Computed values

CaZrBi [I4/mmm]
functional: r²SCAN+rVV10
bulk modulus: 54 GPa

V$_{7}$ZrCu$_{16}$Cs$_{8}$Se$_{32}$ [P1]
functional: r²SCAN+rVV10
bulk modulus: 23 GPa